Calculated properties

Calculations on an F atom (in CHF2; bonded to C; one of 2 alike) of reacted CF2 (turned into CHF2 (with H from the slab, on C)) on amorphous SiO₂ surface at a coverage of 4.1 Si-CH₃ groups per nm² (coverage 0.69 × 10¹⁴ cm⁻²) with PBEsol ΔSCF on r2SCAN+rVV10 geometries (remark: its lab check passed, but had no case like this; one small patch, and a learned potential made the glass; other products may be lower) yield a core-level F 1s binding energy (from the vacuum level of the adsorbate-free surface, calibrated to one measured line) of 691.86 eV.
With r2SCAN ΔSCF on r2SCAN+rVV10 geometries, we obtain for an F atom (bonded to C; one of 5 alike) of intact adsorbed hexafluoroacetylacetone (enol) on clean (1̄11) face of ZrO₂ in the monoclinic phase (coverage 0.75 × 10¹⁴ cm⁻²) (remark: its lab check passed, but had no case like this; at best metastable, as a reacted form is lower) a core-level F 1s binding energy (from the vacuum level of the adsorbate-free surface, calibrated to one measured line) of 693.12 eV.